First-principles data

When ScIrZn in #63 is calculated with r2SCAN meta-GGA, the heat of formation is -0.76 eV/atom. When BaEuAu₂ in #31 is calculated with r2SCAN meta-GGA, the heat of formation is -0.81 eV/atom. We ran r²SCAN+rVV10 on CsTl₂ZnBr₅ in #140 and found that its heat of formation is -1.27 eV/atom. We ran r2SCAN meta-GGA on Cu₄HgF₁₂ in #71 and found that its heat of formation is -1.71 eV/atom. We ran r2SCAN meta-GGA on Ag₆TeF₁₂ in #148 and found that its heat of formation is -1.46 eV/atom. We ran r2SCAN meta-GGA on VMn3Ir12 in P4/mmm and found that its heat of formation is -0.31 eV/atom. We ran r2SCAN meta-GGA on Li₈CeS₆ in #148 and found that its heat of formation is -1.61 eV/atom. When Mn3Be2Si4 in C2/c is calculated with r2SCAN meta-GGA, the heat of formation is -0.23 eV/atom. We ran r²SCAN+rVV10 on C₁₀H₁₆Cl₅Cu₃N₄Se₂ in #15 and found that its heat of formation is -0.21 eV/atom. When Cu2MoO4 in Fd-3m is calculated with r2SCAN meta-GGA, the heat of formation is -1.31 eV/atom. When KPbRhO₄ in #74 is calculated with r2SCAN meta-GGA, the heat of formation is -1.17 eV/atom. When Na2ThBr6 in Pnnm is calculated with r²SCAN+rVV10, the heat of formation is -1.88 eV/atom. When V3Rh5 in Cmmm is calculated with r2SCAN meta-GGA, the heat of formation is -0.41 eV/atom. When SrMgAgIn₂ in #44 is calculated with r2SCAN meta-GGA, the heat of formation is -0.38 eV/atom. We ran r²SCAN+U on NiCo₂F₆ in #136 and found that its heat of formation is -2.35 eV/atom. We ran r²SCAN+U+rVV10 on Na₄FeI₆F in #216 and found that its heat of formation is -1.17 eV/atom.